First-principles data

Co2Pd3 (R-3m), (10-11) surface, 6.9 Å film | r2SCAN meta-GGA | density of electronic states g(E) within roughly 0.2 eV on either side of the Fermi level: 0.977 states/eV per atom | DOS spin polarization near EF: -59.44 % | maximum spin magnetic moment on a single atom: 2.164 μ_B
InSb3Se2Te4 (Pm) | HSE06+D3 | D_calc: 6.272 g/cm^3 | mean NN distance: 2.860 Å | cell parameter a: 7.207 Å | unit-cell parameter b: 4.173 Å | lattice parameter c: 10.38 Å | lattice angle β of the conventional cell: 103.2 degrees